Computed values

Within GGA-PBEsol, FeInNP (Pmm2, orthorhombic) is found to have a density of states within about 0.2 eV of the Fermi energy of 0.497 states/eV per atom.
Within GGA-PBEsol, rutile tungsten dioxide (-1% equibiaxial strain in (110)) is found to have an a-axis lattice constant of 4.936 Å, a unit cell dimension c of 2.644 Å, a ρ of 11.13 g cm⁻³, a mean nearest-neighbour distance of 1.954 Å, a shortest O–neighbor distance in the first coordination shell of 1.942 Å and a maximum first-shell bond length around oxygen of 2.035 Å. Experiment gives unstrained WO2 (P21/c) a density of 11 g/cm³.